First-principles data

Crystal  Theory  Remark  Thermodynamic energy threshold E<sub>thr</sub> at 0 K [eV]
gas-phase dissociative electron attachment e⁻ + FeCp(SiH3)(CO)2 → FeCp(SiH3)(CO)⁻ + CO  B2GP-PLYP-D3(BJ)//ωB97X-D3(BJ)  not checked against measurements; the double hybrid and the other functionals disagree; spin-contaminated  1.89
gas-phase dissociative ionization e⁻ + InH(NEt2) → InH + NEt2⁺ (rearranged) + 2 e⁻  ωB97M-V//ωB97X-D3(BJ)  not checked against measurements  6.13